| compound | case | functional | remark | result |
|---|---|---|---|---|
| amorphous multicomponent oxide with In, Ga and Zn cations in a mole ratio of 1:4:1 | O atom (bonded to 1 In and 2 Ga at 1.81 to 2.12 Å), defect-free, quenched sample 2 | r2SCAN with semicore states | such values missed their lab check; a learned potential made the glass | ¹⁷O C_Q 5.32 MHz |
| glassy InGaZnO4 | O atom (bonded to 2 In and 1 Zn at 1.96 to 2.08 Å), defect-free, quenched sample 3 | r2SCAN with semicore states | such values missed their lab check; a learned potential made the glass | ¹⁷O C_Q 5.58 MHz |
| amorphous GaZnO_x (Ga/Zn = 5/1) | O atom (bonded to 2 Ga and 1 Zn; 2.83 Å from the defect) at an O vacancy holding one H (charge +1; as H on metal; the missing O was bonded to 2 Ga and 1 Zn; nearest metals Ga at 1.9 Å, Ga at 2.0 Å, Ga at 3.2 Å, Ga at 3.3 Å and Zn at 3.5 Å) | r2SCAN meta-GGA | such values missed their lab check; a learned potential made the glass | ¹⁷O C_Q 6.02 MHz; quadrupolar asymmetry parameter ηQ 0.47 |
| amorphous In-Ga-Zn oxide (In:Ga:Zn = 1:1:4) | O atom (bonded to 1 Ga and 2 Zn at 1.83 to 1.99 Å), defect-free, quenched sample 4 | LAK on r2SCAN geometries | such values missed their lab check; a learned potential made the glass | ¹⁷O C_Q 5.13 MHz |
| amorphous In-Ga-Zn oxide (In:Ga:Zn = 1:3:2) | O atom (bonded to 2 In, 1 Ga and 1 Zn; to 1 In, 1 Ga and 2 Zn without the defect; 2.23 Å from the defect) at an O vacancy (charge 0; the missing O was bonded to 2 In and 1 Ga; nearest metals Ga at 1.6 Å, In at 1.7 Å, In at 2.2 Å, Zn at 2.7 Å and Ga at 2.7 Å) | r2SCAN meta-GGA | such values missed their lab check; a learned potential made the glass | ¹⁷O C_Q 3.66 MHz; quadrupolar asymmetry parameter ηQ 0.24 |
| amorphous InGaO_x (In/Ga = 1/2) | O atom (bonded to 2 In and 2 Ga at 1.92 to 2.29 Å), defect-free, quenched sample 1 | HSE06 on r2SCAN geometries | such values missed their lab check; a learned potential made the glass | ¹⁷O C_Q 2.77 MHz |
| amorphous In-Ga-Zn oxide (In:Ga:Zn = 4:1:1) | O atom (bonded to 2 In, 1 Ga and 1 Zn at 1.89 to 2.28 Å), defect-free, quenched sample 4 | HSE06 on r2SCAN geometries | such values missed their lab check; a learned potential made the glass | ¹⁷O C_Q 3.59 MHz |
| amorphous multicomponent oxide with In, Ga and Zn cations in a mole ratio of 2:1:3 | O atom (bonded to 1 In, 1 Ga and 2 Zn at 1.85 to 2.22 Å), defect-free, quenched sample 2 | r2SCAN meta-GGA | such values missed their lab check; a learned potential made the glass | ¹⁷O C_Q 2.24 MHz; quadrupolar asymmetry parameter ηQ 0.65 |
| amorphous multicomponent oxide with In, Ga and Zn cations in a mole ratio of 10:1:1 | O atom (bonded to 3 In; 3.77 Å from the defect) at interstitial H (charge -1; as a hydroxyl; nearest metals In at 2.6 Å, Ga at 2.7 Å, In at 2.7 Å, In at 2.7 Å and In at 2.8 Å) | HSE06 on r2SCAN geometries | such values missed their lab check; a learned potential made the glass; it may ionize in a larger cell; metals trap two of the electrons, and in HSE06 such forms are almost never as stable as charge +1 | ¹⁷O C_Q 4.74 MHz |
| amorphous In-Ga oxide (In:Ga = 1:1) | O atom (bonded to 2 In and 1 Ga; 2.85 Å from the defect) at an O vacancy (charge +2; the missing O was bonded to 2 In and 1 Ga; nearest metals In at 2.2 Å, In at 2.4 Å, Ga at 2.8 Å, Ga at 3.1 Å and Ga at 3.4 Å) | r2SCAN meta-GGA | such values missed their lab check; a learned potential made the glass; includes a lasting rearrangement of the glass | ¹⁷O C_Q 4.08 MHz; quadrupolar asymmetry parameter ηQ 0.75 |
| amorphous multicomponent oxide with In, Ga and Zn cations in a mole ratio of 1:2:1 | O atom (bonded to 1 In, 2 Ga and 1 Zn; 3.35 Å from the defect) at an O vacancy (charge 0; the missing O was bonded to 1 In, 2 Ga and 1 Zn; nearest metals Ga at 1.6 Å, In at 1.7 Å, Ga at 2.1 Å, Zn at 2.5 Å and Zn at 3.6 Å) | LAK on r2SCAN geometries | such values missed their lab check; a learned potential made the glass; the sign means little, as η is near 1 | ¹⁷O C_Q -1.80 MHz |
| amorphous In-Ga-Zn oxide (In:Ga:Zn = 5:1:3) | O atom (bonded to 3 In and 1 Zn; 2.41 Å from the defect) at interstitial H (charge -1; as H on metal; nearest metals In at 1.9 Å, In at 1.9 Å, In at 2.5 Å, In at 2.8 Å and Zn at 3.3 Å) | r2SCAN meta-GGA | such values missed their lab check; a learned potential made the glass; usually not the lowest form at this charge | ¹⁷O C_Q 3.17 MHz; quadrupolar asymmetry parameter ηQ 0.59 |
| amorphous InGaO_x (In/Ga = 3/1) | O atom (bonded to 2 In and 1 Ga at 1.83 to 2.11 Å) (the higher in coupling of 2 such), defect-free, quenched sample 2 | LAK on r2SCAN geometries | such values missed their lab check; a learned potential made the glass | ¹⁷O C_Q 5.25 MHz |
| amorphous In-Ga-Zn oxide (In:Ga:Zn = 3:1:1) | O atom (bonded to 3 In and 1 Zn at 2.01 to 2.28 Å), defect-free, quenched sample 3 | LAK on r2SCAN geometries | such values missed their lab check; a learned potential made the glass | ¹⁷O C_Q -2.86 MHz |
| amorphous multicomponent oxide with In, Ga and Zn cations in a mole ratio of 1:1:2 | O atom (bonded to 2 In and 1 Ga; 2.78 Å from the defect) at interstitial H (charge -1; as a hydroxyl; nearest metals Zn at 2.3 Å, Zn at 2.4 Å, In at 2.5 Å, Ga at 2.6 Å and Ga at 2.8 Å) | LAK on r2SCAN geometries | such values missed their lab check; a learned potential made the glass; it may ionize in a larger cell; metals trap two of the electrons, and in HSE06 such forms are almost never as stable as charge +1 | ¹⁷O C_Q 4.44 MHz |
| amorphous multicomponent oxide with In, Ga and Zn cations in a mole ratio of 5:1:6 | O atom (bonded to 1 In and 2 Zn at 1.89 to 2.03 Å), defect-free, quenched sample 4 | r2SCAN with semicore states | such values missed their lab check; a learned potential made the glass | ¹⁷O C_Q 4.52 MHz |
| amorphous In-Ga-Zn oxide (In:Ga:Zn = 3:1:2) | O atom (bonded to 3 In and 1 Zn; 3.07 Å from the defect) (the 3rd highest in coupling of 3 such) at interstitial H (charge -1; as a hydroxyl; nearest metals Zn at 2.3 Å, Zn at 2.5 Å, In at 2.6 Å, In at 2.6 Å and In at 2.9 Å) | r2SCAN meta-GGA | such values missed their lab check; a learned potential made the glass; it may ionize in a larger cell; metals trap two of the electrons, and in HSE06 such forms are almost never as stable as charge +1 | ¹⁷O C_Q -2.23 MHz; quadrupolar asymmetry parameter ηQ 0.67 |
| amorphous In-Zn oxide (In:Zn = 1:1) | O atom (bonded to 4 Zn; 3.46 Å from the defect) at an O vacancy (charge 0; the missing O was bonded to 3 In and 1 Zn; nearest metals Zn at 1.8 Å, In at 2.0 Å, In at 2.5 Å, In at 2.7 Å and Zn at 2.8 Å) | HSE06 on r2SCAN geometries | such values missed their lab check; a learned potential made the glass | ¹⁷O C_Q 2.72 MHz |
| amorphous In-Ga-Zn oxide (In:Ga:Zn = 2:1:2) | O atom (bonded to 2 In and 2 Zn; 3.56 Å from the defect) at interstitial H (charge -1; as a hydroxyl; nearest metals In at 2.6 Å, In at 2.6 Å, Zn at 2.7 Å, Zn at 2.8 Å and Zn at 3.0 Å) | LAK on r2SCAN geometries | such values missed their lab check; a learned potential made the glass; it may ionize in a larger cell; metals trap two of the electrons, and in HSE06 such forms are almost never as stable as charge +1; includes a lasting rearrangement of the glass | ¹⁷O C_Q -3.34 MHz |
| amorphous multicomponent oxide with In, Ga and Zn cations in a mole ratio of 3:2:1 | O atom (bonded to 1 In, 1 Ga and 1 Zn; 3.28 Å from the defect) at an O vacancy holding two H (charge 0; as two H on metals; the missing O was bonded to 2 In and 1 Zn; nearest metals In at 2.0 Å, Zn at 2.3 Å, In at 2.4 Å, Ga at 2.8 Å and Ga at 3.4 Å) | r2SCAN meta-GGA | such values missed their lab check; a learned potential made the glass | ¹⁷O C_Q -5.21 MHz; quadrupolar asymmetry parameter ηQ 0.79 |
| amorphous multicomponent oxide with In, Ga and Zn cations in a mole ratio of 4:2:3 | O atom (bonded to 2 In and 1 Zn; to 3 In and 1 Zn without the defect; 2.43 Å from the defect) at an O vacancy (charge +2; the missing O was bonded to 1 In, 1 Ga and 2 Zn; nearest metals Zn at 2.1 Å, In at 2.5 Å, Ga at 2.6 Å, Zn at 2.7 Å and Zn at 3.5 Å) | r2SCAN meta-GGA | such values missed their lab check; a learned potential made the glass; includes a lasting rearrangement of the glass | ¹⁷O C_Q 6.05 MHz; quadrupolar asymmetry parameter ηQ 0.22 |
| glassy In2O3 | O atom (bonded to 4 In; 3.16 Å from the defect) at an O vacancy holding one H (charge +1; as H on metal; the missing O was bonded to 3 In; nearest metals In at 1.9 Å, In at 2.0 Å, In at 2.9 Å, In at 3.6 Å and In at 3.7 Å) | HSE06 on r2SCAN geometries | such values missed their lab check; a learned potential made the glass; the sign means little, as η is near 1 | ¹⁷O C_Q -2.99 MHz |
| amorphous InZnO_x (In/Zn = 1/3) | O atom (bonded to 1 In and 4 Zn; 3.29 Å from the defect) at an O vacancy holding one H (charge +1; as H on metal; the missing O was bonded to 1 In and 3 Zn; nearest metals Zn at 1.9 Å, In at 2.1 Å, Zn at 2.3 Å, Zn at 2.8 Å and Zn at 3.2 Å) | r2SCAN meta-GGA | such values missed their lab check; a learned potential made the glass | ¹⁷O C_Q 1.92 MHz; quadrupolar asymmetry parameter ηQ 0.24 |
| amorphous InZnO_x (In/Zn = 1/2) | O atom (bonded to 2 In and 1 Zn; 3.52 Å from the defect) at an O vacancy holding two H (charge 0; as two H on metals; the missing O was bonded to 2 In and 2 Zn; nearest metals Zn at 1.9 Å, In at 2.1 Å, In at 2.2 Å, Zn at 3.0 Å and Zn at 3.3 Å) | HSE06 on r2SCAN geometries | such values missed their lab check; a learned potential made the glass | ¹⁷O C_Q 4.41 MHz |